Calculated properties

Task: estimate the DFT (PBEsol) result for an open-type step running in the [11-2] direction on the (111) facet with nitrogen termination of titanium(III) nitride (No. 225) (unreconstructed, one layer high, from the vicinal (375) surface with terraces 7.4 Å wide, second lowest-energy edge termination in PBEsol at midway chemical potentials, whose least coordinated atom is N with 2 neighbours, stoichiometric) (remark: the same calculation in r2SCAN+rVV10 missed its lab check; may include a rearrangement that the flat terrace's cell can't make; the unreconstructed terrace may be unstable against steps).
Answer: step energy per repeat unit along the edge 948 meV and ledge energy per unit length 183.9 meV/Å

Task: estimate the DFT (r2SCAN) result for Al on Si's site next to B on Si's site in 4H-SiC (P63mc) (4H polytype, charge 0, Cs symmetry, local vibrational mode: the 2nd highest of 3, in a phonon gap) (remark: the structure may be metastable in r2SCAN).
Answer: fraction of the mode's kinetic energy on a C atom 1.68 Å from the defect's B atom 0.42, fraction of the mode's kinetic energy on a C atom 1.66 Å from the defect's B atom 0.18 and KE(defect B)/KE(mode) 0.12

Q: What does hybrid DFT (HSE06) give for dizirconium silicide (No. 140) (structure optimized with r2SCAN)?
A: The Fermi velocity averaged over the Fermi surface is 5.69 ×10⁵ m/s.

Q: What does DFT (PBEsol) give for Ag on the Al site (Ag_{Al}) in khatyrkite (copper dialuminide) (remark: not checked against measurements)?
A: The lowest principal elastic dipole moment (positive sign: defect expands the lattice) is -1.7 eV, the second-largest principal component of the elastic dipole tensor (positive if the defect expands the lattice) is 0.7 eV and the largest principal value of the elastic dipole tensor (positive for lattice expansion) is 2.9 eV.

Q: What does ωB97X-D3(BJ) give for gaseous TiCpCl2 (name: dichloro(cyclopentadienyl)titanium)?
A: The q_Hirshfeld(Ti) is 0.36 e, the net Hirshfeld charge on the C₅H₅ ligand is 0.09 e, the Hirshfeld charge q(Cl) per atom is -0.23 e, the Hirshfeld atomic spin population of titanium is 0.94, the Hirshfeld spin population on the Cp ligand is 0.05 and the Hirshfeld N_α − N_β for each Cl atom is 0.00.

Q: What does transition-state theory on HSE06-D3(BJ)//r2SCAN+rVV10 give for the reaction O-H* + HfCl4 → O-HfCl3* + HCl at a full inhibitor layer of dichlorodimethylsilane (bound by SiMe2Cl2 + H* → SiC2H6Cl* + HCl; 2.8 per nm²), less one molecule per cell, on amorphous SiO2 surface bearing 4.1 OH groups per nm² (1.45 nm² slab cell, gas phase at 10 Pa) (remark: not checked against measurements; one patch of a glass that a learned potential made; the slab has a lower form; with estimated vibrations)?
A: The Arrhenius activation energy for reaction from the adsorbed state (250 °C) is 0.77 eV, the log10 of the surface reaction rate constant relative to the adsorbed state, k in s⁻¹, T = 250 °C is 5.7, the log10 of the backward rate constant (s⁻¹) at 250 °C is 11.6 and the decadic logarithm of the reaction probability per incident molecule at 250 °C is -2.0.

Task: estimate the ωB97X-D3(BJ) result for the In(C2H5)F2···Al(C2H5)2F product complex formed by gas-phase ligand exchange between InF3 and Al(C2H5)3 (S = 0).
Answer: entropy difference ΔS vs. free reactants (298 K, 1 bar) -172.6 J/(mol K), bond length d_F–Al of the additional bond between the two reacting species 1.82 Å, Mayer bond index of the additional F–Al bond joining the two reactants 0.64 and Σq_Hirshfeld (atoms of reactant 1) -0.08 e

Task: estimate the r2SCAN with half a core hole result for an O atom (neighbours Ga at 1.87 Å (which has 4 O), In at 2.15 Å (6 O), In at 2.19 Å (6 O); 3.26 Å from the defect) at an O vacancy (charge +2; the missing O was bonded to 1 In and 2 Ga; nearest metals Ga at 1.8 Å, In at 2.3 Å, Ga at 2.7 Å, Ga at 2.8 Å and In at 3.2 Å) in amorphous indium gallium oxide with an atomic In:Ga ratio of 1:1 (remark: such values missed their lab check; a learned potential made the glass; includes a lasting rearrangement of the glass).
Answer: shift in the O K-edge absorption threshold with respect to the same atom without the defect -1.05 eV and O K-edge absorption centroid shift relative to the same atom without the defect 0.22 eV

Task: estimate the LAK on r2SCAN geometries result for an O atom (bonded to 1 In, 1 Ga and 2 Zn; 3.75 Å from the defect) at an O vacancy (charge +2; the missing O was bonded to 1 In, 2 Ga and 1 Zn; nearest metals Ga at 1.9 Å, Ga at 2.2 Å, Zn at 2.3 Å, In at 2.7 Å and Ga at 3.0 Å) in a-In–Ga–Zn–O with cation ratio In:Ga:Zn = 2:3:1 (remark: such values missed their lab check; a learned potential made the glass; the sign means little, as η is near 1).
Answer: ¹⁷O quadrupole coupling constant (C_Q) 2.52 MHz

Q: What does DFT (PBEsol) give for the band of the umbrella of CH3 bonded to Si (2 modes per cell) at the reacting site after the step N-H* + SiMe2(NMe2)2 → N-SiMe2(NMe2)* + HNMe2 on NH2/NH-terminated β-Si3N4(0001) (6.0 NH2 nm⁻², 6.0 NH nm⁻²) (cell covering 1.5 square nanometres) (remark: such values missed their lab check in r2SCAN+rVV10; the product may have lower forms)?
A: The intensity-weighted band center in the harmonic approximation is 1205 1/cm.

Task: estimate the PW6B95-D3(BJ)//ωB97X-D3(BJ) result for the gas-phase reaction MoO2Br2 + SiF(OH)(OSiH3)2 → MoO2(OSiF(OSiH3)2)Br + HBr (second reactant: a molecular model of a silanol beside a fluoride; surface modeled: silica) (remark: not checked against measurements).
Answer: singlet TS enthalpy relative to isolated reactants (T = 298 K) 31.3 kJ/mol

Q: What does transition-state theory on rev-vdW-DF2//r2SCAN+rVV10 give for the reaction O-[C4H12NSi]* + Hf(NMe2)4 → O-Hf(NMe2)3* + [C4H12NSi]NMe2 (Hf(NMe2)4 = tetrakis(dimethylamido)hafnium) at a full inhibitor layer of bis(dimethylamino)dimethylsilane (bound by SiMe2(NMe2)2 + H* → SiC4H12N* + C2H7N; 1.7 per nm²), less one molecule per cell, on amorphous HfO2 surface bearing 6.7 OH groups per nm² (1.19 nm² slab cell, gas phase at 10 Pa) (remark: not checked against measurements; from a constrained structure, not a true saddle; one patch of a glass that a learned potential made; other bonds change too; the separated products may be too high; with estimated vibrations)?
A: The log10 of the site-normalized net reaction rate in s⁻¹ at 150 °C, with competing channels neglected is -9.5, the log10 of the site-normalized net reaction rate in s⁻¹ at 250 °C, with competing channels neglected is -9.1 and the log10 of the site-normalized net reaction rate in s⁻¹ at 350 °C, with competing channels neglected is -8.9.

Task: estimate the DFT (r2SCAN) result for a Zn atom (neighbours O at 1.91, 1.93, 2.00 and 2.02 Å; nearest metal Ga at 2.75 Å; 4.55 Å from the defect) at an O vacancy (charge +1; the missing O was bonded to 2 In and 1 Ga; nearest metals Ga at 1.8 Å, In at 2.1 Å, Zn at 3.3 Å, In at 3.5 Å and In at 3.7 Å) in InGaZnO4 in a low-density amorphous state at 4.75 g/cm³ (remark: a learned potential made the glass; this form is never the stable one in HSE06).
Answer: s-orbital spin population in the atom's PAW sphere 0.004 electrons, p spin population ρ_p inside the atom's PAW sphere 0.004 electrons and local d spin magnetization in the PAW sphere 0.004 electrons

Q: What does PBE0-D3(BJ)//ωB97X-D3(BJ) give for Fe(NO)⁻ formation through loss of neutral CO in DEA to gaseous Fe(CO)(NO) (remark: not checked against measurements)?
A: The thermodynamic threshold (T = 0 K) is 0.29 eV.

Q: What does RPBE//r2SCAN+rVV10 give for the removal of one surface atom as AlCl3(g) on initially bare α-Al2O3(0001), after adsorbing 15.3 HCl per nm² (1.37 nm² cell) (remark: not checked against measurements; a rebuilt layer, which a real surface needn't reach; an upper bound)?
A: The removal energy of the most easily removed site found, with surface species providing any ligands is -1.26 eV.

Task: estimate the DFT (r2SCAN) result for an In atom (bonded to 4 O; to 6 O without the defect; 2.56 Å from the defect) at an O vacancy (charge +2; the missing O was bonded to 3 In and 1 Zn; nearest metals In at 2.1 Å, Zn at 2.5 Å, In at 2.6 Å, In at 2.6 Å and In at 3.5 Å) in amorphous In-Zn oxide (In:Zn = 1:1) (remark: not checked against measurements; a learned potential made the glass; includes a lasting rearrangement of the glass; without the cell's charged background, about 0.2 eV higher per unit of positive charge; with the core hole its sign may differ).
Answer: In 1s binding energy shift without final-state effects, relative to the In average in the defect-free film 0.08 eV and In 1s binding energy shift in the initial-state approximation, relative to the same atom without the defect 0.13 eV

Task: estimate the r2SCAN-D4//ωB97X-D3(BJ) result for the fragmentation of gaseous CF3CH2CF3 into CF3CH2 and CF3⁻ upon electron capture (parent molecule: 1,1,1,3,3,3-hexafluoropropane) (remark: not checked against measurements).
Answer: thermodynamic threshold (T = 0 K) 2.31 eV

Task: estimate the DFT (r2SCAN) result for N hopping between interstitial positions in β-gallia (path: the lowest for long-range travel along one line, charge +3) (remark: a rival form or path lies close; it may have changed its form; not checked against measurements).
Answer: diffusion barrier at +2% equibiaxial strain in the (001) plane 0.541 eV

Q: What does hybrid DFT (HSE06) give for Li on the Ga site (Li_{Ga}) in gallium mononitride (charge -1, spin 1/2, about C3v symmetry, nucleus: N with 3 Ga at 1.88 to 1.90 Å and 1 Li at 1.96 Å, 3.44 Å from the atom with the most spin, mean of 3 alike)?
A: The p contribution to the site's PAW-sphere spin magnetisation is 0.016 electrons.

Task: estimate the r2SCAN+rVV10//rev-vdW-DF2 result for Cl–H bond scission in adsorbed HCl to give adatoms on nitrogen-precovered Rh(111) (6.0 N atoms/nm²) (1.01 nm² of surface per periodic cell) (remark: not checked against measurements; the layer rearranges into a lower form than its reference; the layer has a lower arrangement that the search missed; the slab's lower magnetic state isn't used).
Answer: reaction energy with each species adsorbed separately -0.75 eV

Task: estimate the optB88-vdW on rev-vdW-DF2 geometries result for an ordered monolayer of the sulfonic acid C18H38O3S (R-SO3H → RSO3* + ½ H2, R = octadecyl) on unmodified copper (100) (coverage 3.94 molecules nm⁻², 1 per surface cell) (remark: not checked against measurements; noisy by about 0.05 eV).
Answer: substrate work function before coating 4.88 eV

Task: estimate the rev-vdW-DF2 result for an adlayer of CHC on Hf/N-terminated HfN(100) (1.03 nm² cell) (remark: not checked against measurements).
Answer: ΔE_f per adsorbate at 2.9 nm^-2 vs. CH4(g) and H2(g), mean 3.16 eV, ΔE_f per adsorbate at 4.9 nm^-2 vs. CH4(g) and H2(g), mean 3.23 eV, ΔE_f per adsorbate at 5.8 nm^-2 vs. CH4(g) and H2(g), mean 3.24 eV and ΔE_f per adsorbate at 6.8 nm^-2 vs. CH4(g) and H2(g), mean 3.27 eV

Q: What does r2SCAN+rVV10//rev-vdW-DF2 give for MoO(NH3)Cl3(ad) → MoO(NH3)Cl2(ad) + Cl(ad) on β-Mo2N(001) (Mo/N-terminated) (remark: the same calculation in rev-vdW-DF2 missed its lab check)?
A: The barrier height from the adsorbed reactant to the transition state is 0.55 eV.

Q: What does r2SCAN ΔSCF on r2SCAN+rVV10 geometries give for an N atom (bonded to 3 C, and to Si of the surface) of intact adsorbed NMe3 on clean (100) surface of silicon with p(2×2) ordering of buckled dimers (surface concentration Γ = 0.85 nm⁻²)?
A: The binding energy E_b of the nitrogen 1s level with respect to the vacuum level of the surface without adsorbates (calibrated to one measured line) is 406.35 eV.

Q: What does PBEsol ΔSCF on r2SCAN+rVV10 geometries give for a Hf atom (bonded to 4 Cl, and to 2 Ni and Si of the surface) of intact adsorbed HfCl4 on bare, unpassivated NiSi(010) (space group No. 62, Pnma setting, b shortest) (surface concentration Γ = 0.89 nm⁻²) (remark: its lab check passed, but had no case like this; the thin slab distorts; the surface is metastable, as it has a lower form; its calibration, in a metal, may not carry over; less sure for a transition metal in a compound)?
A: The E_B(Hf 4f7/2) (E_F = 0, calibrated to one experimental line) is 16.03 eV.

Task: estimate the r2SCAN+rVV10 result for the etch step (*Ge)(*GeH)2GeH + NH3(g) → (*Ge)(*GeH)GeH(NH2) + *GeH2 (NH3 breaking the Ge-Ge chain bond) on H-covered Ge(110) with one adatom bound to each topmost Ge (computational cell spanning 1.36 nm² in the surface plane).
Answer: Ge-N distance at the transition state (a bond that the reaction forms) 1.92 Å, Ge-H distance at the transition state (a bond that the reaction forms) 1.69 Å, nitrogen–hydrogen separation in the transition state for the bond that breaks 1.44 Å, TS bond distance of the Ge–Ge bond cleaved in the reaction 3.64 Å and transition-state imaginary frequency ν‡ (lower limit) 864 1/cm

Task: estimate the HSE06//r2SCAN+rVV10 result for the removal of one surface atom as TiCl4(g) on initially bare (110) surface of rutile TiO2 after exchanging 5.2 oxygen atoms per square nanometer for 2 chlorine atoms apiece (simulation cell with a 1.15 nm² cross-section parallel to the surface) (remark: not checked against measurements; a rebuilt layer, which a real surface needn't reach; an upper bound; sensitive to the slab's thickness).
Answer: removal energy of the most easily removed site found, with surface species providing any ligands 1.47 eV

Task: estimate the rev-vdW-DF2 result for Ru(0001) with adsorbed CH3CH2I.
Answer: adsorption zero-point energy difference, adsorbed minus free state -0.02 eV, Bader net charge Q_ads 0.14 e, ΔΦ (after minus before adsorption) at one adsorbate per 1.02 nm² -1.08 eV and wavenumber of the stiffest harmonic adsorbate mode 3035 1/cm

Q: What does r2SCAN-D4//ωB97X-D3(BJ) give for the splitting of a free HfCl4(OH2) molecule into neutral HfCl3(OH2) and Cl fragments (remark: not checked against measurements)?
A: The ΔE_diss(0 K) is 5.15 eV.

Task: estimate the B3LYP-D4/C-PCM result for the Si(NH2)2F-NHSiH3 cluster model of silicon nitride at the third transition state of Si–N cleavage by H3PO4(aq) (no further explicit waters, etchant at 1 mol/L, associative path; at this point: Si-N breaks).
Answer: Si–N(leaving group) distance 3.358 Å and imaginary-mode frequency ν_i (magnitude) 97 1/cm

Task: estimate the r2SCAN-D4//ωB97X-D3(BJ) result for gaseous SiH(NH2) (name: amidohydridosilicon) (remark: not checked against measurements; more diffuse functions might bind the anion more; the ion is at best metastable).
Answer: adiabatic electron affinity EA_ad 0.15 eV and VDE (anion) 0.35 eV

Task: estimate the HSE06 on r2SCAN+rVV10 geometries result for tetragonal (P42/nmc) HfO2 co-doped with 6.25 at.% Lu and 6.25 at.% Ta (cation basis) (fully relaxed, single Hf28Lu2Ta2O64 SQS) (remark: the same calculation in r2SCAN+rVV10 missed its lab check; the tetragonal cell is distorted, and is tetragonal only on average).
Answer: energy difference from the polar Pca2_1 phase, E − E(Pca2_1) 58.1 meV per formula unit